DFT results

A (0 1 0)-oriented surface of ordered Mg0.5Zn0.5O (No. 33) (MgZnO2-terminated, with MgZnO2, pattern: 1 of 2 that end so beneath, from the bulk band edges) was studied in HSE06, where its ionization energy equals 6.92 eV.

Be vacancy in Be4Te3Se (P-4m2) (site 2g at 0 0.5 0.61) was studied in HSE06 (remark: further charges may be stable), where its (-1/-2) double acceptor level above the valence band equals 0.79 eV and its (-1/-2) double acceptor level below the conduction band equals 1.84 eV.

A (0 1 0)-oriented surface of AsF7Sr (No. 2) (F-terminated, with F beneath, from the bulk band edges) was studied in HSE06, where its EA equals 3.68 eV.

Within HSE06, the (112) surface of Cu4Ga3AlSe8 (P1) (ending in Cu2Ga2Se4 over Cu2GaAlSe4, from the bulk band edges) is found to have an ionization energy of 5.69 eV.

A (1 0 1)-oriented surface of Ir3NiTi4 (No. 139) (Ni-terminated, with Ti beneath and, on the other side, Ti-terminated, with Ir, Ti, Ir, Ti and Ir beneath) was studied in r2SCAN, where its mean surface energy γ equals 2.15 J/m2 and its directionally averaged mean tensile surface stress f equals 3.6 N/m.

A (0 0 1)-oriented surface of AgF6Pd (No. 2) (terminated by a half layer of Ag, with 3 F beneath) was studied in r2SCAN, where its isotropic part of the surface stress tensor (positive for tension) equals -0.6 N/m.

A (1 1 0)-oriented surface of Ir2Y5 (No. 15) (Y-terminated, with Ir beneath) was studied in r2SCAN, where its isotropic part of the surface stress tensor (positive for tension) equals 0.5 N/m.

Li on Mg's site in Er2MgSe4 (Fd-3m) was studied in r²SCAN+rVV10 with HSE06 band edges (remark: further charges may be stable; 4f levels left out), where its (0/-1) acceptor level above the valence band equals 0.22 eV and its (0/-1) acceptor level below the conduction band equals 1.97 eV.

A molybdenum substitutional on vanadium in AlO4V (No. 82) was studied in r²SCAN with HSE06 band edges, where its number of unpaired electrons (q = +1) equals 0.00 and its number of unpaired electrons (q = 0) equals 1.

A (0 0 1)-oriented surface of Gd2Na2O10Ti3 (No. 139) (Na-terminated, with O beneath, from the bulk band edges) was studied in r2SCAN, where its EA equals 2.41 eV.

A (01-12)-oriented surface of GaO2Pt (No. 166) (O-terminated, with PtGa beneath) was studied in r2SCAN, where its isotropic part of the surface stress tensor (positive for tension) equals 1.7 N/m.

Within r²SCAN+rVV10, a (0 1 3)-oriented surface of Ba4SSe2Te (No. 74) (terminated by a half layer of Ba, with Te2SeS beneath, from the bulk band edges) is found to have an ionization energy of 4.01 eV.